Computed values

Crystal; Symmetry; System; Theory; Remark; Result; lab value
Ca2AgIn; Pmma, No. 51; -; PBEsol; doubtful; mean density of states in a window of roughly ±0.2 eV centred on EF 0.612 states/eV per atom; -
(0001) Zn4Al3 surface; P6_3/m, No. 176; 11.5 Å film; r2SCAN; doubtful; mean density of states in a window of roughly ±0.2 eV centred on EF 0.355 states/eV per atom; -
CoCuAl; P21/m; (100) surface, 7.7 Å film; HSE03; -; "mean density of states in a window of roughly ±0.2 eV centred on EF 0.336 states/eV per atom; spin polarization near EF -12.99 %; highest spin moment of any atom 1.939 μB"; -
In6P3As2Sb; P1; neutral Sb-on-P antisite (site 3 of 3), 36-atom cell, from the pure elements; r2SCAN+D4; -; formation energy 0.36 eV; -
(100) Sc3SnO surface; P4/mbm, No. 127; 9.2 Å film; optB86b-vdW; -; work function Φ 2.93 eV; -
(001) ordered PbS0.25Se0.75 surface; P2_1/m, No. 11; 12.1 Å film; PBEsol; -; surface energy 0.22 J/m²; -
Mg5Bi; P-62m, No. 189; -; r2SCAN; -; V/N 23.8 Å³/atom; -
Hf5Fe2Au; I4/mcm, No. 140; -; r2SCAN+SOC; -; mean density of states in a window of roughly ±0.4 eV centred on EF 0.803 states/eV per atom; -
(100) SrIn2I4 surface; C2/m, No. 12; 6.1 Å film; PBEsol+D3(BJ); doubtful: it includes the strain energy of another functional's geometry; surface energy 0.15 J/m²; -
(110) CrMnRuSb surface; F-43m, No. 216; 6.5 Å film; PBEsol; doubtful: the cells may be in different spin or electronic states, so their differences needn't come from the stated change; spin polarization near EF 10.79 %; -
Ni3Fe; R-3m, No. 166; -; HSE12s; -; net magnetic moment μ 1.45 Bohr magnetons per atom; Fe0.25Ni0.75 (Pm-3m): saturation moment per atom 1.22 μB (single crystal, 300 K, atomically ordered, volume magnetization)
InAl6N7; Imm2, No. 44; -; PBEsol; -; "GH 106.1 GPa; E_VRH 268.1 GPa; Poisson's ratio from the Hill-averaged bulk and shear moduli 0.264; Vickers hardness (empirical model) 16.02 GPa"; -
Cs2NaTlF6; Fm-3m; neutral Cs vacancy, 40-atom cell; PBEsol; -; "total magnetic moment per cell 1 μB; highest spin moment of any atom 0.041 μB"; -
CuInSTe; Cc, No. 9; -; HSE06; -; "calculated widest band gap in the vicinity of the Fermi level 1.116 eV; calculated energy gap between occupied and unoccupied states 1.116 eV"; -
Ba3SrAg; Pm-3m; -; PBEsol; -; "mean density of states in a window of roughly ±0.4 eV centred on EF 1.224 states/eV per atom; GH 8.01 GPa; E_VRH 20.32 GPa; C11 28.11 GPa; C12 7.86 GPa; C44 6.85 GPa"; -
ScGeNbO6; P4_2nm, No. 102; neutral Ge-on-Nb antisite, 36-atom cell, from the pure elements; PBEsol; doubtful; formation energy 5.52 eV; -